formula & symmetry & functional & R at λ = 450 nm [%] & R at λ = 550 nm [%] & R at λ = 633 nm [%] & R at λ = 650 nm [%] \\
\hline
Ti$_2$VPt & P4$_2$/mmc & DFT-r2SCAN & 57 & 64 & 68 & 69 \\
Zn$_3$GaAl & P6$_3$mc & DFT-r2SCAN & 90 & 90 & 91 & 91 \\
La$_4$Bi$_2$SbAs & P2/m & r2SCAN+rVV10 & 39 & 35 & 34 & 34 \\
Hf$_4$Ge$_2$CN & P$\bar{3}$m1 & DFT-r2SCAN & 52 & 49 & 52 & 52 \\